Calculated properties

HSE06 on r²SCAN+rVV10 geometries gives Hf0.5Zr0.5O2 in the tetragonal P42/nmc phase with 3.12% calcium and 6.25% tantalum substitution on the cation sublattice (zero external stress, random alloy modelled by one Zr15Hf14Ta2CaO64 SQS) (remark: the same calculation in r2SCAN+rVV10 missed its lab check; the tetragonal cell is distorted, and is tetragonal only on average) an energy above the polar orthorhombic phase (Pca2_1) of 39.7 meV per formula unit. r²SCAN+rVV10 gives antipolar o-Hf0.75Zr0.25O2 (Pbca) with 12.5% Al cation substitution compensated by 3.12% vacancies on the O sublattice (zero external stress, random alloy modelled by one Hf21Zr7Al4O62 SQS) (remark: not checked against measurements) an energy above the polar orthorhombic phase (Pca2_1) of 1.9 meV per formula unit. HSE06 on r²SCAN+rVV10 geometries predicts that antipolar orthorhombic (Pbca) Hf0.5Zr0.5O2 with Sc on 12.5% of the cation sites and W on 6.25% of the cation sites (stress-free, one quasi-random Hf13Zr13Sc4W2O64 cell) (remark: not checked against measurements) has an energy above the polar orthorhombic phase (Pca2_1) of -0.4 meV per formula unit. HSE06 on r²SCAN+rVV10 geometries predicts that antipolar Pbca-HfO2 with 3.12% of the host cations replaced by aluminum and 3.12% by vanadium (zero external stress, random alloy modelled by one Hf30AlVO64 SQS) (remark: not checked against measurements) has an energy above the polar orthorhombic phase (Pca2_1) of 4.0 meV per formula unit. PBEsol predicts that antipolar orthorhombic (Pbca) HfO2 with Ca on 3.12% of the cation sites and W on 3.12% of the cation sites (stress-free, one quasi-random Hf30CaWO64 cell) (remark: not checked against measurements) has an energy above the polar orthorhombic phase (Pca2_1) of -17.4 meV per formula unit. HSE06 on r²SCAN+rVV10 geometries gives ZrO2 in the tetragonal P42/nmc phase with 6.25% germanium and 6.25% tin substitution on the cation sublattice (zero external stress, random alloy modelled by one Zr28Ge2Sn2O64 SQS) (remark: the same calculation in r2SCAN+rVV10 missed its lab check) an energy above the polar orthorhombic phase (Pca2_1) of -16.2 meV per formula unit. LDA gives antipolar orthorhombic Hf0.5Zr0.5O2 (space group Pbca) in which lanthanum and gadolinium substitute for 3.12% and 3.12% of the cations, respectively, and 1.56% of the oxygen sites are left empty to compensate (zero external stress, random alloy modelled by one Hf15Zr15LaGdO63 SQS) (remark: not checked against measurements) an energy above the polar orthorhombic phase (Pca2_1) of -13.4 meV per formula unit. LDA gives antipolar Pbca-ZrO2 with 6.25% of the host cations replaced by barium and 6.25% by tungsten (zero external stress, random alloy modelled by one Zr28Ba2W2O64 SQS) (remark: not checked against measurements) an energy above the polar orthorhombic phase (Pca2_1) of -11.9 meV per formula unit. HSE06 on r²SCAN+rVV10 geometries predicts that monoclinic (P21/c) HfO2 with Tb on 12.5% of the cation sites and compensating vacancies on 3.12% of the O sites (stress-free, one quasi-random Hf28Tb4O62 cell) (remark: not checked against measurements) has an energy above the polar orthorhombic phase (Pca2_1) of -40.8 meV per formula unit. HSE06 on r²SCAN+rVV10 geometries predicts that antipolar orthorhombic (Pbca) HfO2 with Si on 3.12% of the cation sites and Ce on 3.12% of the cation sites (stress-free, one quasi-random Hf30SiCeO64 cell) (remark: not checked against measurements) has an energy above the polar orthorhombic phase (Pca2_1) of 3.5 meV per formula unit.